DFT results

crystal	space group	functional	result
LaNiRhSn₂	P4/nmm, #129	PBEsol	volume 20.3 Å^3/atom
Fe₃CuSi₄	R3, #146	r²SCAN	formation energy -0.16 eV per atom
LiZnSeH	R-3m, #166	r²SCAN	calculated E_gap 2.76 eV
ordered In₀.₅Al₀.₅P	P-4m2, #115	GFN1-xTB (tight binding)	volume 23.8 Å^3/atom